Simulation summary

An atomically thin sheet of Au2WS4 (P-42m) (1L) was studied in HSE06@PBE, where its theoretical direct band gap equals 2.007 eV.